Simulation summary

Task: estimate the r2SCAN+U result for KCu3Mg2Ru2O12 [Pn-3].
Answer: magnetization M 0.00 μB per atom

Task: estimate the r2SCAN result for IrO6Sc2Sr [Pc].
Answer: mean atomic volume 12.0 Å³/atom

Q: What does r2SCAN+rVV10 give for S5TaTi2 [P3m1] (remark: the magnetic order is undecided)?
A: The magnetization M is 0.03 μB per atom.

Task: estimate the r2SCAN result for As3Au5CaNi [Pm] (spin polarization neglected).
Answer: density ρ 11.62 g/cc, atomization energy per atom 3.55 eV per atom and DOS(E_F) 0.289 per eV per atom

Task: estimate the r2SCAN+U+rVV10 result for Bi3NiO6 [P21/c].
Answer: ΔH_f -1.21 eV per atom

Task: estimate the r2SCAN result for Al4PdPt [P4/mmm].
Answer: mean atomic volume 17.1 Å³/atom

Task: estimate the r2SCAN+rVV10 result for As2Se3 [C2/m].
Answer: magnetization M 0.00 μB per atom

Q: What does r2SCAN give for Mn3PtS6 [C2/m]?
A: The modulus of elasticity in shear is 27 GPa and the E-modulus is 69 GPa.

Q: What does r2SCAN+rVV10 give for FeGeS2 [Pbcm] (remark: the magnetic order is undecided)?
A: The largest atomic magnetic moment is 3.46 μ_B, the spontaneous magnetization is 0.00 T and the spin polarization ratio at the Fermi energy (absolute value) is 0.00 %.

Task: estimate the r2SCAN+rVV10 result for FIrO3 [P-1].
Answer: mean atomic volume 11.9 Å³/atom

Task: estimate the r2SCAN+rVV10 result for AlGa2SbSe3 [Cm].
Answer: magnetization M 0.00 μB per atom

Task: estimate the r2SCAN result for the (11-23) facet of Fe2W [P63/mmc].
Answer: surface energy per unit area 3.02 J/m²

Task: estimate the r2SCAN+U result for Mo3ReO12 [P31m].
Answer: density ρ 4.63 g/cc, energy relative to the most stable decomposition products 40 meV/atom and DOS(E_F) 0.13 per eV per atom

Q: What does r2SCAN give for Ca2SnSiTe6 [P-1]?
A: The mean atomic volume is 35.9 Å³/atom.

Q: What does r2SCAN give for Cu2Ni3W [Cm]?
A: The ΔH_f is -0.03 eV per atom.

Q: What does r2SCAN give for BiCa2NSr [P4/mmm]?
A: The ΔH_f is -1.15 eV per atom.

Task: estimate the r2SCAN result for the (001) surface of Ni2Pd5Sb [I4/mmm].
Answer: E_vac − E_F 4.56 eV

Task: estimate the r2SCAN+rVV10 result for As5NbTi3 [Cm] (remark: the magnetic order is undecided).
Answer: magnetization M 0.01 μB per atom

Q: What does r2SCAN give for the (211) facet of Fe4PdRh3 [Im-3m]?
A: The surface energy per unit area is 2.14 J/m².

Q: What does HSE06 give for Al4Mg2N8SiZr [Pm]?
A: The calculated band gap in the presence of spin-orbit coupling is 3.05 eV.

Q: What does r2SCAN give for N2TiY2 [Cmm2]?
A: The largest atomic magnetic moment is 0.16 μ_B, the spontaneous magnetization is 0.00 T and the spin polarization ratio at the Fermi energy (absolute value) is 0.00 %.

Task: estimate the PBEsol result for As4MoNb4 [I4/m].
Answer: ΔH_f -0.63 eV per atom

Q: What does r2SCAN+U give for BO4W [Cmm2]?
A: The ΔH_f is -2.25 eV per atom.

Task: estimate the r2SCAN result for La3Mg4O21Sb5 [P1].
Answer: mean atomic volume 12.7 Å³/atom

Q: What does r2SCAN give for CaHf2MnSe6 [C2/m]?
A: The largest atomic magnetic moment is 4.41 μ_B, the spontaneous magnetization is 0.00 T and the FM stabilisation energy against the most favourable competing order is -2 meV per magnetic atom.

Task: estimate the r2SCAN+rVV10 result for As2In4Se3 [C2].
Answer: mean atomic volume 28.5 Å³/atom

Q: What does r2SCAN give for BaLaNbO5 [P1]?
A: The ΔH_f is -3.30 eV per atom.

Q: What does r2SCAN+rVV10 give for CrFSe3Zr [Pnma]?
A: The ΔH_f is -1.74 eV per atom.

Task: estimate the r2SCAN+rVV10 result for BaCaCl4F16 [P422].
Answer: magnetization M 0.00 μB per atom

Q: What does r2SCAN give for Cu3InO3 [I4132]?
A: The ΔH_f is -0.78 eV per atom.

Q: What does r2SCAN give for Sc2SiTi [Pbcm]?
A: The ΔH_f is -0.53 eV per atom.

Task: estimate the r2SCAN+U result for NiIr2O5 [Pmn21].
Answer: mean atomic volume 10.3 Å³/atom